DFT results

## amorphous InGaZnO4, O atom (bonded to 1 In, 1 Ga and 1 Zn; to 2 In, 1 Ga and 1 Zn without the defect; 3.12 Å from the defect) at an O vacancy (charge 0; the missing O was bonded to 2 In, 1 Ga and 1 Zn; nearest metals In at 1.9 Å, Zn at 2.0 Å, Ga at 2.0 Å, In at 2.1 Å and Zn at 3.3 Å)
LAK on r2SCAN geometries results
remark: such values missed their lab check; a learned potential made the glass
¹⁷O quadrupole coupling constant (C_Q): 4.37 MHz

## amorphous InGaZnO_x (In/Ga/Zn molar ratio 1/3/6), O atom (bonded to 1 Ga and 2 Zn; 3.27 Å from the defect) at an O vacancy holding two H (charge 0; as two H on metals; the missing O was bonded to 1 Ga and 3 Zn; nearest metals Ga at 1.9 Å, Zn at 2.0 Å, Zn at 2.0 Å, Zn at 2.3 Å and Ga at 3.4 Å)
r²SCAN results
remark: such values missed their lab check; a learned potential made the glass; the sign means little, as η is near 1
¹⁷O quadrupole coupling constant (C_Q): 4.62 MHz
EFG tensor asymmetry: 0.91